{"formula": "initially bare Cu(111), then modified (added Cl: 18.2 per nm²)", "case": "recoil ejection of Cl from the surface, kick along the outward normal to the Cl atom, which has 2 Cl-Cu bonds to the surface and is outermost, 0.66 nm² cell at 0 K, one trajectory after a recoil of 4.337 eV", "xc": "r²SCAN molecular dynamics", "maximum restoring force F_max on Cl [eV/Å]": 2.20, "chlorine height increase Δh at peak force [Å]": 0.77, "polar emission angle as the Cl comes clear of the surface [deg]": 19, "parallel kinetic energy E_∥ of Cl on clearing the surface [eV]": 0.08, "lattice kinetic energy as the departing Cl atom clears the slab [eV]": 0.50, "maximum slab-atom displacement d_max as the Cl clears the surface [Å]": 0.52}